ZnCu₂SiTe₂S₂ (C2, No. 5) by derived from AMSET without the carriers' screening of phonons (r2SCAN's bands fitted to HSE06's, with spin-orbit coupling), and from the phonons' Boltzmann equation (r2SCAN) => peak figure of merit with holes at 600 K for the lattice scaled from 300 K 0.356